Simulation summary

At the HSE06 on r2SCAN geometries level, a recoiling Te atom in Sb2Te3 (tetradymite structure, bonded to 6 Sb, 140-atom cell at 0 K, at r2SCAN+rVV10's lattice, kicked about 3° off the line of one of its bonds, towards that neighbour, 3° from pointing at a bonded neighbour, 132° from the c axis, on a line that passes 0.2 Å from the Sb atom 3.2 Å ahead, one trajectory after a recoil of 9.09 eV) (remark: not checked against measurements) shows an excess potential energy ΔE_pot over the pristine lattice at the trajectory's highest-energy snapshot of 5.97 eV.
According to HSE06 on r2SCAN geometries, the S recoil in tungsten disulfide (2H polytype, bonded to 3 W, 168-atom cell at 0 K, at r2SCAN+rVV10's lattice, kicked about 3° off [11-20], 47° from pointing at a bonded neighbour, on a line that passes 0.2 Å from the S atom 3.2 Å ahead, one trajectory after a recoil of 24.8 eV) (remark: not checked against measurements) has an excess potential energy ΔE_pot over the pristine lattice at the trajectory's highest-energy snapshot of 21.28 eV.
At the r²SCAN level, a recoiling B atom in BN (F-43m) (bonded to 4 N, 184-atom cell at 0 K, kicked along [-1 0.15 0.55], 46° from pointing at a bonded neighbour, on a line that passes 0.7 Å from the N atom 2.9 Å ahead, one trajectory after a recoil of 97.2 eV) (remark: not checked against measurements) shows an excess potential energy ΔE_pot over the pristine lattice at the trajectory's highest-energy snapshot of 80.70 eV.
According to PBEsol on r2SCAN geometries, a recoiling In atom in InGaAs2 (CuAu-ordered zinc blende structure, bonded to 4 As, 144-atom cell at 0 K, kicked about 3° off [100], 56° from pointing at a bonded neighbour, on a line that passes 1.9 Å from the As atom 4.5 Å ahead, one trajectory after a recoil of 18.8 eV) (remark: not checked against measurements) has an excess potential energy ΔE_pot over the pristine lattice at the trajectory's highest-energy snapshot of 12.49 eV.
At the HSE06 on r2SCAN geometries level, the Si recoil in disilicon dinitride oxide (sinoite structure, axes c < b < a, bonded to 3 N and 1 O, 200-atom cell at 0 K, kicked along [-1 -0.34 0.94], 36° from pointing at a bonded neighbour, on a line that passes 0.9 Å from the N atom 3.8 Å ahead, one trajectory after a recoil of 32.6 eV) (remark: not checked against measurements) shows an excess potential energy ΔE_pot over the pristine lattice at the trajectory's highest-energy snapshot of 27.00 eV.
At the PBEsol on r2SCAN geometries level, a recoiling Ga atom in GaN (P63mc) (wurtzite structure, bonded to 4 N, 192-atom cell at 0 K, kicked along [-0.7 1 -0.3 0.12], 50° from pointing at a bonded neighbour, on a line that passes 0.8 Å from the Ga atom 3.1 Å ahead, one trajectory after a recoil of 35.7 eV) (remark: not checked against measurements) shows an excess potential energy ΔE_pot over the pristine lattice at the trajectory's highest-energy snapshot of 25.64 eV.
At the PBEsol on r2SCAN geometries level, the Se recoil in tungsten diselenide (2H polytype, bonded to 3 W, 150-atom cell at 0 K, at r2SCAN+rVV10's lattice, kicked along [-0.11 -0.89 1 -0.55], 104° from pointing at a bonded neighbour, on a line that passes 1.2 Å from the Se atom 4.9 Å ahead, one trajectory after a recoil of 11.9 eV) (remark: not checked against measurements; may be off, as a trajectory didn't conserve energy well) shows an excess potential energy ΔE_pot over the pristine lattice at the trajectory's highest-energy snapshot of 9.38 eV.